DFT results

Crystal & Symmetry & Case & Theory & Remark & Result & experimental value \\
\hline
Cu5Rh & #65 & - & r2SCAN & - & average DOS within approximately ±0.2 eV of the Fermi level 0.460 states/eV per atom; shear modulus (VRH average) 52.89 GPa; Young's modulus (Voigt–Reuss–Hill average) 144.4 GPa; Poisson's ratio (Voigt–Reuss–Hill average) 0.365; longitudinal wave velocity of the polycrystalline aggregate 5.048 km/s; vt (polycrystal) 2.326 km/s & - \\
GeOs4P3Sr2 & #38 & at 3 GPa & r2SCAN & - & volume per atom 18 Å3/atom & - \\
Cd2InLiTe4 & #121 & - & DD-r²SCANH & - & theoretical band gap 2.3 eV & - \\
In4GaAlN3As3 & Cm & - & optB88-vdW & - & theoretical band gap 0.0 eV & - \\
scandium niobate & #65 & - & r2SCAN & - & compression modulus 202 GPa & - \\
CdCu7 & #225 & - & PBEsol & - & compression modulus 147 GPa & - \\
Al5As3P2 & #119 & at 4 GPa & RS-DDH & - & median ħω of optical transitions 5.702 eV & - \\
InSiTe3 & - & 2D sheet, -1.5% biaxial strain in its plane & LDA & doubtful & mh* (harmonic average over directions) 0.246 m_0 & - \\
CoS & P63/mmc & - & r2SCAN & - & density 5.169 g/cm3; average nearest-neighbor distance ⟨dNN⟩ 2.111 Å; a-axis length 3.530 Å; unit cell dimension c 16.25 Å; avg. 1NN shell distance (Co site) 2.127 Å & CoS (amorphous): density 5.45 g/cm³ \\
silver gallium sulfide & #156 & +3% uniaxial strain along [11-20] & HSE06 & doubtful: the cells may differ in a second way, such as a distortion that only some of them made, so their differences needn't come from the stated change & conduction-band effective mass 0.44 m_0 & - \\
SiSn2Ti3Zr3 & #189 & - & PBEsol & - & volume per atom 19 Å3/atom & - \\
calcium orthostannate & #55 & -1.5% biaxial strain in the (010) plane & PBEsol & - & conduction-band effective mass 0.37 m_0 & - \\
Hg3S6Se2Zn5 & #156 & -0.8% biaxial strain in the (0001) plane & PBEsol & - & volume per atom 22 Å3/atom & - \\
CrGeMn & #194 & - & LDA & - & average DOS within approximately ±0.2 eV of the Fermi level 1.287 states/eV per atom; spin polarization near EF -2.75 %; maximum local spin moment 0.461 μB & - \\
CaSe3Sr2 & #63 & - & r2SCAN & - & volume per atom 30 Å3/atom & - \\
Ga5Sc4Sr & #123 & - & WC+SOC & doubtful & average DOS within approximately ±0.2 eV of the Fermi level 0.527 states/eV per atom & - \\
BaMgBiTaO6 & F-43m & - & HSE06 & - & volume per atom 13 Å3/atom & - \\
Ba2GaO6V & #225 & - & SCAN & - & ΔHf -2.8 eV per atom & - \\
Cd2PtSn & #36 & -0.5% uniaxial strain along [001] & r2SCAN & - & average DOS within approximately ±0.2 eV of the Fermi level 0.334 states/eV per atom; E(ε) − E(0) 0.152 meV atom⁻¹; uniaxial tensile stress (negative in compression) -0.326 GPa & - \\
Br3Ca2Cl4Cs4I & #38 & -0.5% uniaxial strain along [010] & MGGAC & - & theoretical direct gap Eg,dir 5.931 eV & - \\
BaMgSi & #194 & - & rMS-RPBEl & - & ΔHf -0.3 eV per atom & - \\
neptunium tribromide & #176 & +2.4% biaxial strain in the (0001) plane, other dimensions held & HSE03 & - & theoretical band gap 3.1 eV & - \\
lead sulfide & #63 & at 8 GPa & HSE06+BSE & - & median ħω of optical transitions 3.159 eV & - \\
BiTlF6 & Fm-3m & +2.4% uniaxial strain along [001], other dimensions held & HLE17 & - & conduction-band effective mass 0.51 m_0 & - \\
Pt3Ru4 & #44 & - & r2SCAN & - & average DOS within approximately ±0.2 eV of the Fermi level 1.013 states/eV per atom & - \\
AgSr2Tl & #11 & - & PET-OMat-S (machine-learned potential) & doubtful: it relaxed to a cell whose proportions differ from the given one's by over 8% & shear modulus (VRH average) 10.43 GPa; Young's modulus (Voigt–Reuss–Hill average) 27.51 GPa; Poisson's ratio (Voigt–Reuss–Hill average) 0.319; longitudinal wave velocity of the polycrystalline aggregate 2.602 km/s; vt (polycrystal) 1.340 km/s; ΘD (elastic) 136.8 K & - \\
arsenic trichloride & #14 & at 8 GPa & TM & - & conduction-band effective mass 1.28 m_0 & - \\
Sr2W2N5 & C2/m & - & vdW-DF-cx & - & average DOS within approximately ±0.2 eV of the Fermi level 0.170 states/eV per atom & - \\
B2 InPd & - & -1.5% biaxial strain in the (111) plane & LAK & - & average DOS within approximately ±0.2 eV of the Fermi level 0.319 states/eV per atom; Fermi-surface average of vF 11.09 10⁵ m/s; E(ε) − E(0) 4.813 meV atom⁻¹; direction-averaged in-plane stress σip (positive for tension) -2.806 GPa & - \\
xenon tetrafluoride & #87 & - & HSE06+D3 & - & volume per atom 17 Å3/atom & - \\
GaS4V2 & #141 & -2% uniaxial strain along [110] & HSE06 & doubtful: the run may have ended in a false, metastable or unconverged electronic or spin state & average DOS within approximately ±0.4 eV of the Fermi level 0.158 states/eV per atom & - \\
indium bismuthide & #129 & +1.6% biaxial strain in the (110) plane & PET-MAD-S 1.6 (machine-learned potential) & doubtful: it relaxed to a cell whose proportions differ from the given one's by over 8% & E(ε) − E(0) 1.284 meV atom⁻¹; direction-averaged in-plane stress σip (positive for tension) 0.424 GPa & - \\